[r2SCAN meta-GGA] W at the coincidence interface of Mo(110) with Ta-terminated WC-type TaN(0001), most stable site, one solute atom per 1.05 nm², matched at 15:14 surface cells, rotated by 0.4°, TaN strained by 1.4% and -0.7% (remark: an idealized interface, with no sites tried inside the TaN): distance from the W solute to the nearest Mo atom = 2.67 Å, Bader charge of the W solute = -0.17 e, Voronoi atomic volume of segregated W = 15.6 Å^3